Q: What does r2SCAN+rVV10 give for bis(acetylacetonato)dicarbonylruthenium adsorbed on wurtzite CoO(0001) with 5.7 bridging OH per nm² (a model of cobalt's native oxide) (1.40 nm² cell) (remark: a lower, reacted state exists)?
A: The shortest distance from the molecule's O to the surface's H is 1.84 Å and the net Bader charge of the adsorbed molecule is -0.05 e.

Task: estimate the r2SCAN+rVV10 result for H2O adsorbed on a full inhibitor layer of butanoic acid (bound by nPrCOOH + NH2* → C4H7O2* + NH3; 4.3 per nm²) on amorphous Si₃N₄ with surface densities of 4.3 NH₂ and 4.3 NH per nm² (1.16 nm² periodic slab model) (remark: one patch of a glass that a learned potential made; the slab has a lower form).
Answer: shortest distance from the molecule's O to the surface's H 1.97 Å, shortest distance from the molecule's H to the surface's N 2.11 Å, shortest distance from the molecule's H to the surface's O 2.21 Å and net Bader charge of the adsorbed molecule -0.02 e

Task: estimate the r2SCAN+rVV10 result for tricarbonyl(trimethylenemethane)ruthenium adsorbed on Si(100)-(2×1):OH,H (one pair per dimer, OH confined to one side of the dimer row) (1.18 nm² periodic slab model).
Answer: shortest distance from the molecule's O to the surface's H 2.20 Å